formula  case  theory  remark  dielectric constant along b between fields of ±1 MV/cm  b-axis polarisation at 1 MV/cm relative to zero field [μC/cm2]  b-axis energy storage density (ESD) at 1 MV/cm [J/cm³]
perovskite SrTiO3 with 1 Mg and 2 Ta both substituting for Ti per 8 formula units  lowest-energy configuration found, zero stress, space group P4, pseudocubic axes a ≤ b ≤ c, single-domain response at 0 K and constant strain  LDA  the same calculation in r2SCAN+rVV10 missed its lab check; the cell is polar, so this may be a frozen ferroelectric's response; omits the quantum motion that keeps real SrTiO3 non-polar  130  11.45  4.41